Calculated properties

Within r2SCAN meta-GGA, EuAuIn2 (Cmcm, No. 63) is found to have a magnetization of 0.84 T and a spin polarization at the Fermi level of 24 %.
Ba6Sr7 (R-3m, No. 166) was studied in r2SCAN meta-GGA, where its magnetization equals 0.012 T and its spin polarization at the Fermi level equals 8 %.